First-principles data

At the r2SCAN+rVV10 level, Rb₃HTe (Pm3̄m) shows a bulk over shear modulus of 1.36, a longitudinal sound speed of 2.90 km/s, a transverse sound speed of 1.77 km/s, a mean sound speed of 1.95 km/s, a Debye temperature of 179 K and a minimum lattice thermal conductivity of 0.34 W/(m K).
At the r²SCAN level, HoPdTl (P-62m) shows a mean Bader charge (Ho) of 1.61 e, a mean Bader charge (Pd) of -1.10 e and a mean Bader charge (Tl) of -0.51 e.